Relaxed structures from a DFT study of N on O's site near the interface of amorphous Al2O3 on amorphous In3GaZn2O8

They can include metastable forms and reference structures, such as a clean host or a free molecule. Learned potentials proposed many of the starting structures, and made any amorphous part.

A periodic cell (Al52Ga10In30NO157Zn20, charge +4, net moment 1 μB), relaxed in r2SCAN:
270
Lattice="11 0 0 0 11 0 0 0 26.1985" pbc="T T T"
O 0.34 10.058 0.236
O 7.539 9.464 0.315
In 8.244 3.531 0.409
O 5.438 7.1 0.407
In 2.544 3.732 0.637
Zn 6.951 0.248 0.835
Zn 3.613 0.339 0.795
O 9.196 5.215 0.974
Ga 5.7 5.264 1.01
In 3.444 7.435 1.129
In 9.42 9.13 1.093
O 6.022 3.246 1.155
O 1.322 7.728 1.175
O 3.836 5.203 1.433
In 0.078 6.031 1.409
Zn 0.054 2.437 1.623
O 9.193 2.247 1.714
O 3.282 9.658 1.736
O 3.306 2.048 1.928
Zn 1.353 9.733 1.962
O 1.036 3.99 2.28
O 5.832 0.125 2.447
O 9.462 7.498 2.398
O 0.871 0.814 2.564
O 8.851 10.551 2.576
O 6.51 5.705 2.691
Zn 8.441 5.764 2.681
In 5.344 2.144 2.766
O 3.994 7.254 3.178
Zn 4.106 5.166 3.413
Ga 10.328 0.137 3.491
Ga 2.339 1.559 3.475
Zn 8.88 2.756 3.525
O 0.582 6.526 3.629
O 0.23 9.465 3.613
In 4.3 9.485 3.553
O 7.175 1.979 3.928
O 9.436 4.541 3.984
Ga 10.21 7.756 4.096
In 7.262 10.723 4.123
O 4.688 3.504 4.217
O 6.154 8.956 4.231
O 3.494 0.353 4.296
In 0.636 4.453 4.313
Zn 2.335 7.121 4.263
In 6.375 6.913 4.511
O 10.078 1.543 4.619
O 2.649 5.293 4.838
O 1.766 2.581 4.919
O 8.527 7.15 4.977
O 2.963 8.713 5.201
Zn 1.206 9.518 5.305
In 6.305 2.877 5.594
O 6.829 4.993 5.623
O 8.821 10.214 5.567
O 10.85 8.141 5.89
Zn 4.269 0.5 6.038
O 6.297 0.515 5.974
In 8.935 5.061 5.996
In 3.133 3.849 6.15
O 0.079 4.815 6.329
O 5.195 6.975 6.274
In 9.151 1.082 6.447
Zn 1.157 1.562 6.501
O 4.51 2.365 6.639
O 8.147 2.98 6.722
In 8.851 8.444 6.757
O 1.343 10.645 6.817
Zn 0.376 6.575 7.008
In 3.851 8.252 7.08
Zn 5.842 5.467 7.235
O 9.342 6.497 7.607
O 10.651 1.736 7.66
O 4.274 10.321 7.682
O 2.116 2.804 7.804
O 1.768 7.754 7.856
O 7.159 8.796 7.938
O 4.138 4.709 8.023
In 6.403 10.779 7.96
Ga 0.928 9.468 8.128
O 8.277 0.634 8.365
In 4.005 2.561 8.691
O 10.167 9.267 8.737
In 7.717 2.798 8.774
O 6.804 4.82 8.861
O 5.872 1.679 9.003
In 0.392 3.004 9.08
Zn 8.584 5.655 9.146
O 4.318 7.921 9.2
O 9.477 3.934 9.599
Zn 2.298 7.506 9.781
In 6.532 8.117 9.775
O 1.822 9.7 9.771
In 3.922 10.108 9.831
In 4.766 5.341 9.91
In 9.326 0.151 10.051
Ga 10.056 8.121 10.238
O 6.02 10.117 10.246
O 3.157 1.178 10.347
O 8.456 7.2 10.365
O 10.872 1.432 10.516
O 1.811 3.762 10.523
O 0.471 7.006 10.516
Zn 1.39 0.358 10.676
O 4.679 3.41 10.714
O 7.992 1.794 10.834
Zn 6.008 1.824 10.98
O 3.114 6.228 11.123
O 5.991 6.521 11.088
Ga 3.111 2.755 11.418
O 9.698 9.541 11.421
In 9.107 3.292 11.632
In 1.177 5.418 11.68
O 3.77 9.42 11.887
Zn 7.831 6.608 12.199
In 4.519 7.38 12.299
O 10.838 3.868 12.435
Zn 5.684 10.261 12.36
O 5.449 1.104 12.633
O 7.924 4.71 12.608
O 6.234 8.498 12.787
O 1.469 0.23 12.854
N 0.062 0.127 13.086
O 3.002 2.812 13.234
Ga 9.941 9.158 13.259
O 8.736 7.744 13.518
In 2.519 9.321 13.504
O 10.73 1.233 13.694
O 0.76 5.83 13.735
O 0.622 8.551 13.839
O 3.409 7.443 13.976
Ga 1.653 1.862 14.051
Al 10.875 4.363 14.104
Ga 6.11 1.736 14.232
O 5.777 3.626 14.197
O 7.936 2.339 14.318
Al 7.546 4.177 14.27
Zn 3.962 3.996 14.582
In 7.124 8.641 14.629
O 6.536 10.689 14.721
O 0.964 3.306 14.915
Al 0.724 7.119 14.893
O 9.441 9.999 14.905
O 9.401 4.575 14.994
In 9.173 1.066 15.413
O 7.223 5.631 15.371
O 2.959 9.379 15.548
O 1.8 1.036 15.74
Al 3.632 7.562 15.813
O 4.05 5.646 15.878
O 10.216 7.246 15.858
O 5.581 7.641 15.941
Al 8.905 6.012 15.973
O 5.351 1.571 16.056
O 1.922 6.797 16.108
Al 9.764 8.934 16.32
Al 6.253 0.088 16.418
O 3.058 3.398 16.427
Al 5.753 5.806 16.422
Al 1.896 10.433 16.405
Al 1.229 2.644 16.622
O 8.071 8.39 16.603
O 10.429 2.11 16.725
Al 2.408 5.168 16.747
O 7.929 0.342 16.953
O 0.319 9.723 16.972
Al 4.609 2.787 17.139
O 0.7 4.35 17.195
O 5.743 4.142 17.306
O 5.522 9.806 17.325
Al 9.816 3.617 17.465
O 8.902 5.17 17.538
Al 6.513 8.231 17.497
O 3.752 7.863 17.81
O 8.105 2.874 17.856
O 6.606 6.382 17.986
O 2.692 10.559 18.011
Al 7.295 4.443 18.145
Al 4.114 9.504 18.318
Al 7.929 1.246 18.471
O 1.452 2.323 18.502
O 2.583 5.386 18.496
O 4.17 1.958 18.617
Al 0.734 9.6 18.748
Al 2.595 1.083 19.088
Al 1.091 4.468 19.085
Al 2.802 7.037 19.067
O 6.455 0.619 19.188
O 10.328 3.496 19.222
O 1.376 8.06 19.233
O 6.781 8.542 19.236
O 10.106 9.098 19.316
O 9.373 0.874 19.423
Al 10.918 1.808 19.517
O 0.018 5.809 19.493
O 0.875 0.16 19.599
Al 7.184 6.849 19.721
O 7.564 4.666 19.888
Al 9.426 5.055 20.019
Al 10.617 7.457 19.99
O 4.472 9.6 20.03
Al 5.095 1.484 20.118
O 8.888 6.821 20.076
Al 6.295 9.941 20.334
Al 9.424 10.349 20.341
O 3.32 0.905 20.68
O 3.533 6.778 20.659
O 1.858 4.239 20.828
O 6.006 6.299 20.915
O 5.952 2.799 21.022
O 7.915 10.179 21.088
O 0.494 1.901 21.221
Al 6.218 4.563 21.322
O 5.608 0.338 21.468
Al 0.938 0.191 21.568
Al 2.931 5.434 21.623
O 1.989 9.786 21.558
Al 3.755 10.307 21.606
O 9.848 4.638 21.67
O 0.087 7.453 21.691
Al 4.947 7.427 21.813
O 10.366 10.441 21.793
O 6.133 8.765 21.955
Al 1.362 3.093 22.102
O 4.353 4.545 22.24
Al 6.547 1.639 22.364
Al 1.658 8.166 22.419
Al 0.086 5.772 22.575
O 3.596 8.439 22.611
O 8.196 2.276 22.725
Al 7.509 9.569 22.693
O 7.198 4.825 22.846
O 1.885 6.302 22.757
O 2.726 2.419 23.042
Al 8.829 4.077 23.017
O 0.64 4.064 23.336
O 3.966 10.917 23.366
O 1.003 0.443 23.451
Al 4.131 3.351 23.521
O 8.931 8.882 23.506
Al 10.392 9.976 23.484
O 7.042 0.082 23.615
O 5.108 6.708 23.588
O 5.568 2.328 23.717
O 9.794 5.866 23.819
Al 2.637 0.871 23.917
O 0.714 8.812 23.894
Al 6.508 5.798 24.168
Al 8.558 1.504 24.308
Al 4.116 8.046 24.253
Al 5.409 10.881 24.398
Al 9.206 7.36 24.46
O 9.828 0.306 24.624
O 9.351 3.342 24.635
O 7.499 7.111 24.859
O 5.382 9.162 24.858
Al 0.072 3.856 24.977
O 3.984 3.393 25.302
Al 0.524 0.601 25.399
O 2.783 7.998 25.352
O 6.442 4.621 25.489
O 2.334 0.592 25.589
Al 5.676 2.623 25.6
Al 0.986 8.397 25.648
O 7.449 1.804 25.676
O 10.233 7.762 25.825
Al 6.529 8.233 25.848
O 5.185 0.804 25.897
O 0.487 2.342 25.873
O 1.004 4.972 25.973

A periodic cell (Al52Ga10In30NO157Zn20, charge +3, net moment 2 μB), relaxed in r2SCAN:
270
Lattice="11 0 0 0 11 0 0 0 26.1985" pbc="T T T"
O 0.363 10.075 0.211
O 7.564 9.484 0.258
In 8.254 3.531 0.444
O 5.539 7.151 0.596
In 2.581 3.759 0.653
Zn 6.988 0.255 0.842
Zn 3.625 0.358 0.803
O 9.249 5.206 0.988
Ga 5.744 5.274 1.059
In 3.482 7.458 1.109
In 9.426 9.128 1.085
O 6.014 3.211 1.173
O 1.344 7.742 1.156
O 3.872 5.224 1.437
In 0.12 6.036 1.413
Zn 0.075 2.445 1.622
O 9.212 2.248 1.736
O 3.297 9.678 1.733
O 3.316 2.058 1.928
Zn 1.366 9.732 1.959
O 1.063 4.002 2.268
O 5.863 0.117 2.439
O 9.482 7.505 2.394
O 0.889 0.822 2.565
O 8.868 10.545 2.571
Zn 8.485 5.757 2.697
In 5.347 2.127 2.795
O 6.554 5.654 2.751
O 3.984 7.275 3.174
Zn 4.139 5.199 3.43
Ga 10.347 0.133 3.491
Ga 2.359 1.562 3.481
Zn 8.9 2.742 3.559
O 0.611 6.535 3.607
O 0.259 9.472 3.616
In 4.322 9.484 3.552
O 7.185 1.972 3.939
O 9.47 4.529 3.996
Ga 10.233 7.758 4.097
In 7.285 10.722 4.146
O 4.714 3.528 4.219
O 6.178 8.954 4.229
O 3.568 0.392 4.281
In 0.671 4.47 4.309
Zn 2.351 7.146 4.285
In 6.431 6.918 4.544
O 10.082 1.516 4.635
O 2.677 5.313 4.844
O 1.789 2.6 4.907
O 8.567 7.151 4.988
O 2.986 8.753 5.208
Zn 1.213 9.526 5.342
In 6.32 2.894 5.6
O 8.845 10.197 5.585
O 6.873 5.007 5.657
O 10.89 8.128 5.869
O 6.337 0.51 5.998
In 8.984 5.056 6.016
Zn 4.309 0.505 6.053
In 3.148 3.874 6.172
O 0.129 4.856 6.311
O 5.189 6.975 6.268
In 9.176 1.047 6.491
Zn 1.167 1.6 6.497
O 4.523 2.378 6.629
O 8.153 2.953 6.711
In 8.916 8.449 6.807
O 1.319 10.682 6.839
Zn 0.428 6.599 7.028
In 3.89 8.291 7.097
Zn 5.862 5.491 7.252
O 10.645 1.898 7.584
O 9.381 6.49 7.613
O 4.298 10.349 7.705
O 2.138 2.817 7.809
O 1.823 7.793 7.85
O 7.163 8.782 7.929
O 4.169 4.707 8.037
In 6.449 10.786 7.993
Ga 0.982 9.514 8.185
O 8.351 0.591 8.449
In 4.007 2.535 8.695
O 10.217 9.173 8.677
In 7.745 2.825 8.755
O 6.839 4.847 8.866
O 5.888 1.684 8.969
In 0.427 2.964 9.131
Zn 8.614 5.697 9.167
O 4.346 7.976 9.225
O 9.52 3.977 9.574
Zn 2.358 7.517 9.779
In 6.551 8.158 9.791
O 1.858 9.694 9.834
In 4.817 5.302 9.928
In 3.952 10.155 9.887
Ga 10.178 8.092 10.21
In 9.258 0.192 10.262
O 6.083 10.171 10.275
O 3.15 1.169 10.356
O 8.517 7.268 10.386
O 10.911 1.388 10.488
O 0.55 6.922 10.471
O 1.839 3.742 10.552
O 4.69 3.383 10.726
O 7.929 1.975 10.758
Zn 1.358 0.258 10.969
Zn 5.992 1.786 10.958
O 3.173 6.215 11.136
O 6.019 6.531 11.055
Ga 3.121 2.717 11.436
O 10.118 9.518 11.415
In 9.079 3.41 11.592
In 1.26 5.408 11.711
O 3.87 9.437 11.928
Zn 7.816 6.673 12.184
In 4.54 7.408 12.282
O 10.783 4.039 12.381
Zn 5.735 10.28 12.544
O 7.896 4.774 12.629
N 8.819 0.355 12.659
O 5.443 1.162 12.668
O 6.317 8.439 12.737
O 1.641 0.22 12.932
O 9.589 1.242 13.113
Ga 9.964 9.154 13.245
O 2.968 2.898 13.258
O 8.78 7.758 13.534
In 2.501 9.385 13.485
O 0.639 8.457 13.776
O 0.996 5.627 13.912
Ga 1.805 1.649 14.015
O 3.415 7.47 13.963
Al 10.889 4.265 14.095
Ga 5.984 1.965 14.209
O 5.7 3.828 14.155
Al 7.52 4.269 14.284
Zn 3.869 4.185 14.464
O 7.757 2.478 14.578
In 7.123 8.536 14.626
O 0.636 2.846 14.744
O 6.447 10.517 14.67
Al 0.766 7.071 14.874
O 9.651 10.067 14.908
O 9.424 4.593 14.982
In 9.132 1.104 15.368
O 7.251 5.716 15.38
O 2.994 9.373 15.553
O 1.872 1.002 15.815
O 10.252 7.239 15.847
Al 3.627 7.595 15.794
O 4.033 5.684 15.865
O 5.256 1.566 15.96
Al 8.953 6.01 15.976
O 5.586 7.665 15.958
O 1.921 6.848 16.156
Al 6.175 0.064 16.305
O 2.976 3.422 16.295
Al 9.829 8.942 16.285
Al 5.744 5.84 16.406
Al 1.944 10.393 16.439
Al 1.151 2.575 16.534
O 8.122 8.441 16.602
Al 2.357 5.164 16.668
O 10.367 2.024 16.81
O 7.833 0.385 16.875
Al 4.549 2.826 17.035
O 0.636 4.305 17.029
O 0.361 9.711 16.992
O 5.724 4.159 17.247
Al 9.773 3.592 17.446
O 5.524 9.829 17.365
O 8.886 5.159 17.535
Al 6.563 8.267 17.495
O 3.742 7.854 17.803
O 8.065 2.885 17.904
O 6.605 6.407 17.971
O 2.747 10.549 18.05
Al 7.258 4.458 18.138
Al 7.908 1.226 18.424
O 2.528 5.328 18.414
Al 4.13 9.462 18.356
O 4.181 2.015 18.549
O 1.449 2.373 18.477
Al 0.703 9.62 18.756
Al 2.685 6.998 18.931
Al 2.606 1.123 19.026
Al 1.073 4.417 19.048
O 6.455 0.601 19.202
O 10.324 3.5 19.195
O 1.323 8.064 19.186
O 6.807 8.557 19.249
O 10.088 9.121 19.333
O 9.355 0.87 19.399
O 0.023 5.803 19.437
Al 10.91 1.804 19.487
O 0.884 0.185 19.575
Al 7.192 6.825 19.713
O 7.516 4.758 19.878
Al 9.422 5.069 19.985
Al 10.62 7.46 19.962
Al 5.118 1.55 20.072
O 8.901 6.835 20.053
O 4.491 9.408 20.128
Al 6.353 9.99 20.34
Al 9.431 10.373 20.359
O 3.427 6.797 20.512
O 3.368 0.917 20.591
O 1.859 4.263 20.803
O 5.915 6.39 20.868
O 5.961 2.835 21.008
O 7.933 10.229 21.132
O 0.522 1.92 21.189
Al 4.809 7.744 21.317
O 5.573 0.359 21.437
Al 6.132 4.642 21.351
Al 0.959 0.217 21.587
O 9.837 4.653 21.639
Al 2.935 5.483 21.579
O 2.05 9.829 21.566
Al 3.794 10.425 21.608
O 0.105 7.466 21.658
O 10.4 10.452 21.794
O 6.135 8.791 21.944
Al 1.384 3.116 22.085
O 4.355 4.582 22.166
Al 6.53 1.664 22.381
Al 1.674 8.179 22.407
Al 0.089 5.777 22.551
O 3.619 8.333 22.573
O 8.192 2.291 22.72
O 1.881 6.306 22.733
Al 7.488 9.576 22.717
O 7.181 4.87 22.838
O 2.778 2.479 23.017
Al 8.815 4.111 22.998
O 0.632 4.068 23.316
O 1.053 0.515 23.435
O 3.972 10.936 23.366
Al 4.156 3.456 23.532
O 8.923 8.881 23.495
Al 10.373 9.967 23.479
O 6.985 0.086 23.597
O 5.59 2.426 23.71
O 9.793 5.88 23.786
Al 2.679 0.948 23.93
O 0.727 8.841 23.869
O 4.981 6.44 23.997
Al 6.521 5.765 24.246
Al 4.131 7.91 24.213
Al 8.606 1.571 24.314
Al 5.399 10.809 24.421
Al 9.207 7.361 24.459
O 9.845 0.324 24.584
O 9.352 3.367 24.616
O 5.381 9.088 24.821
O 7.517 7.106 24.873
Al 0.081 3.863 24.97
O 4.004 3.409 25.312
O 2.795 8.033 25.33
Al 0.546 0.616 25.377
O 2.354 0.646 25.59
Al 5.694 2.615 25.609
O 6.56 4.596 25.572
Al 1.011 8.418 25.634
O 7.476 1.797 25.676
O 10.254 7.782 25.8
O 5.193 0.793 25.873
O 0.456 2.344 25.86
Al 6.535 8.219 25.86
O 1.031 4.972 25.956

A periodic cell (Al52Ga10In30NO157Zn20, charge +2, net moment 1 μB), relaxed in r2SCAN:
270
Lattice="11 0 0 0 11 0 0 0 26.1985" pbc="T T T"
O 0.322 10.087 0.222
O 7.532 9.483 0.26
In 8.219 3.522 0.42
O 5.525 7.167 0.6
In 2.557 3.749 0.66
Zn 6.919 0.246 0.807
Zn 3.581 0.365 0.795
O 9.264 5.178 0.955
Ga 5.723 5.283 1.029
In 3.465 7.471 1.092
In 9.401 9.136 1.075
O 5.979 3.199 1.156
O 1.322 7.757 1.157
O 3.856 5.223 1.43
In 0.111 6.045 1.405
Zn 0.049 2.422 1.641
O 9.181 2.25 1.719
O 3.278 9.684 1.733
O 3.295 2.049 1.95
Zn 1.345 9.752 1.958
O 1.058 3.969 2.281
O 5.848 0.134 2.438
O 9.475 7.501 2.381
O 0.872 0.81 2.601
O 8.881 10.543 2.584
O 6.575 5.641 2.704
Zn 8.506 5.729 2.66
In 5.333 2.145 2.805
O 3.991 7.276 3.149
Zn 4.131 5.195 3.421
Ga 2.342 1.554 3.517
Zn 8.889 2.765 3.535
In 4.329 9.482 3.539
Ga 10.333 0.113 3.555
O 0.6 6.521 3.599
O 0.262 9.457 3.629
O 7.183 1.998 3.925
O 9.489 4.539 3.981
Ga 10.244 7.759 4.081
In 7.297 10.744 4.123
O 4.72 3.542 4.242
Zn 2.344 7.136 4.237
O 6.2 8.963 4.194
O 3.552 0.368 4.289
In 0.68 4.443 4.315
In 6.467 6.914 4.458
O 10.096 1.571 4.625
O 2.662 5.308 4.821
O 1.8 2.582 4.969
O 8.587 7.165 4.978
O 2.976 8.714 5.189
Zn 1.238 9.531 5.342
O 8.917 10.239 5.536
In 6.351 2.865 5.632
O 6.926 4.973 5.586
O 10.903 8.134 5.885
Zn 4.321 0.472 6.05
O 6.37 0.535 5.96
In 8.998 5.052 6.011
O 5.24 6.925 6.149
In 3.198 3.9 6.172
O 0.124 4.834 6.317
In 9.262 1.1 6.489
O 4.524 2.343 6.631
Zn 1.249 1.652 6.66
O 8.218 2.984 6.749
In 8.928 8.455 6.752
O 1.29 10.698 6.835
Zn 0.433 6.585 7.016
In 3.939 8.181 7.03
Zn 5.965 5.498 7.194
O 4.4 10.188 7.547
O 9.424 6.498 7.624
O 10.694 1.824 7.786
O 2.147 2.975 7.874
O 4.242 4.782 7.904
O 1.821 7.778 7.859
O 7.262 8.77 7.928
In 6.498 10.764 7.929
Ga 1.005 9.521 8.182
O 8.395 0.575 8.351
In 4.108 2.585 8.7
In 7.809 2.829 8.817
O 6.89 4.893 8.838
O 10.252 9.288 8.832
O 6.037 1.733 8.941
O 4.568 7.851 9.113
In 0.441 3.118 9.198
Zn 8.657 5.705 9.184
O 3.461 0.94 9.758
O 9.475 3.965 9.753
In 4.787 5.493 9.805
Zn 2.156 7.57 9.801
In 6.665 8.168 9.827
O 1.877 9.659 9.822
In 4.024 9.966 9.752
In 9.54 0.192 10.023
O 6.121 10.194 10.143
O 8.533 7.242 10.427
Ga 10.131 8.181 10.366
Zn 1.806 0.59 10.595
O 0.081 1.41 10.617
O 4.517 3.558 10.553
O 1.51 4.003 10.744
O 0.475 7.029 10.726
Zn 6.151 1.232 10.83
O 8.117 1.688 10.816
O 3.168 6.459 10.986
O 6.052 6.523 11.125
O 9.806 9.617 11.548
Ga 3.073 3.261 11.601
In 9.065 3.245 11.733
O 3.764 9.485 11.928
In 1.462 5.666 12.041
O 2.469 1.645 12.179
Zn 7.792 6.495 12.191
In 4.535 7.439 12.288
O 5.512 1.169 12.615
O 8.031 4.669 12.784
O 6.231 8.56 12.761
Zn 5.438 10.297 12.79
O 2.995 4.48 12.966
Ga 0.954 1.85 13.136
O 10.482 2.978 13.124
Ga 9.87 8.956 13.278
O 8.655 7.592 13.543
In 2.366 9.351 13.497
N 0.984 0.016 13.708
O 0.53 8.256 13.72
O 0.414 5.523 13.867
O 3.342 7.473 13.921
Ga 6.076 1.785 14.239
O 5.814 3.649 14.306
O 7.919 2.216 14.392
Al 7.587 4.098 14.416
Zn 4.029 4.317 14.487
Al 10.959 3.987 14.629
In 7.095 8.55 14.636
O 1.215 2.718 14.738
O 6.32 10.535 14.735
O 9.321 9.882 14.849
Al 0.564 6.938 14.894
O 0.637 0.021 14.99
O 9.317 4.317 15.364
O 7.217 5.639 15.426
In 9.207 0.94 15.452
O 2.88 9.362 15.582
Al 3.549 7.596 15.776
O 4.033 5.744 15.902
O 10.123 7.178 15.909
O 5.562 7.684 15.947
O 5.326 1.558 16.016
O 1.858 6.78 16.029
Al 8.841 5.968 16.105
O 3.071 3.481 16.344
Al 6.121 0.031 16.41
Al 9.713 8.885 16.352
Al 1.747 10.396 16.427
Al 1.342 2.566 16.522
O 0.61 4.322 16.532
Al 5.717 5.859 16.459
Al 2.345 5.143 16.626
O 10.43 2.058 16.712
O 8.03 8.393 16.657
O 7.825 0.292 16.919
O 2.108 1.039 16.893
Al 4.571 2.82 17.03
O 0.185 9.635 17.05
Al 9.694 3.599 17.294
O 5.691 4.182 17.3
O 5.408 9.795 17.426
Al 6.477 8.257 17.525
O 8.836 5.191 17.694
O 8.002 2.86 17.787
O 3.711 7.712 17.809
O 6.548 6.427 18.01
Al 7.212 4.42 18.184
O 2.512 10.155 18.222
Al 7.857 1.231 18.421
O 2.371 5.285 18.384
Al 4.017 9.328 18.391
O 4.161 1.998 18.51
Al 2.5 1.102 18.741
O 1.406 2.627 18.66
Al 0.759 9.595 18.784
Al 2.612 6.921 18.953
O 10.213 3.523 19.095
O 6.4 0.607 19.186
O 1.248 7.968 19.215
Al 1.086 4.363 19.258
O 6.778 8.567 19.27
O 9.29 0.919 19.403
O 10.097 9.117 19.397
O 0.779 0.26 19.519
Al 10.854 1.87 19.478
O 0.009 5.754 19.518
Al 7.155 6.84 19.731
O 7.448 4.706 19.916
Al 9.374 5.042 19.931
Al 5.005 1.537 20.031
O 8.863 6.811 20.05
Al 10.588 7.442 19.981
O 4.458 9.337 20.153
Al 6.307 9.996 20.332
Al 9.399 10.401 20.331
O 3.262 0.863 20.438
O 3.391 6.748 20.524
O 1.848 4.289 20.932
O 5.881 6.391 20.885
O 5.861 2.821 21.002
O 7.891 10.261 21.113
O 0.431 1.964 21.209
Al 6.091 4.631 21.346
Al 4.772 7.757 21.308
O 5.483 0.353 21.407
Al 0.919 0.249 21.487
O 1.977 9.82 21.525
Al 3.711 10.445 21.523
O 9.793 4.632 21.62
Al 2.919 5.511 21.681
O 0.052 7.454 21.689
O 10.357 10.499 21.771
O 6.115 8.785 21.963
Al 1.334 3.096 22.139
O 4.333 4.587 22.226
Al 6.468 1.655 22.34
Al 1.62 8.179 22.41
Al 0.043 5.764 22.545
O 3.561 8.305 22.566
O 8.129 2.287 22.698
Al 7.48 9.58 22.693
O 7.138 4.858 22.839
O 1.829 6.323 22.795
O 2.741 2.443 23.027
Al 8.77 4.094 22.974
O 0.587 4.066 23.35
O 3.909 10.905 23.322
O 0.989 0.502 23.414
Al 10.377 10.02 23.449
Al 4.12 3.418 23.54
O 8.921 8.912 23.482
O 6.947 0.088 23.571
O 5.544 2.382 23.708
O 9.752 5.877 23.785
Al 2.617 0.897 23.908
O 0.702 8.867 23.873
O 4.95 6.455 24.038
Al 6.496 5.776 24.233
Al 4.09 7.924 24.203
Al 8.54 1.555 24.287
Al 9.192 7.382 24.432
Al 5.347 10.809 24.372
O 9.801 0.339 24.588
O 9.302 3.354 24.603
O 7.495 7.127 24.846
O 5.337 9.101 24.817
Al 0.022 3.875 24.993
O 3.978 3.397 25.319
O 2.764 8.054 25.334
Al 0.491 0.629 25.38
O 2.305 0.635 25.578
Al 5.653 2.584 25.605
O 6.546 4.615 25.57
Al 0.979 8.433 25.63
O 7.426 1.786 25.663
O 10.229 7.785 25.792
Al 6.503 8.227 25.835
O 5.143 0.77 25.851
O 0.418 2.351 25.876
O 1.012 4.968 25.97
